Ga adatom on Pt(111)
functional: r2SCAN+rVV10
remark: the program warned about an electronic state
nearest-neighbor Pt distance at the saddle point of the minimum-barrier hop: 2.43 Å
adatom height at the transition state of the easiest hop, relative to the clean surface's outermost atom: 1.99 Å
net Bader charge at the saddle point of the lowest-energy hopping path: 0.61 e
absolute Hirshfeld spin moment of the adatom at the saddle point of the easiest hop: 0.00 μ_B